According to N12, the (101) facet of Fe4Zn3 [I4/mmm] (t_film = 8.6 Å) has a WF of 3.69 eV.